Simulation summary

Crystal, Case, Method, Remark, ⁶¹Ni A-tensor principal value (smallest in magnitude) [MHz], Nickel-61 hyperfine interaction tensor eigenvalue of second-largest magnitude [MHz], Largest-magnitude eigenvalue of the nickel-61 hyperfine coupling tensor [MHz], Core-polarization contribution to the ⁶¹Ni isotropic hyperfine coupling constant [MHz]
A-lanthanum oxide, "Ni incorporated on the La sublattice (Ni_La), charge +1, spin 2, about Cs symmetry, nucleus: Ni with 4 O at 1.86 to 1.93 Å, part of the defect and with the most spin", HSE06 hybrid DFT, "transition-metal guests' couplings missed their lab check; a lower, rearranged state exists; much of the isotropic part may be the PAW potential's error; the orbital term is left out, and may be large", 29.9, 30.3, 74.6, 49.1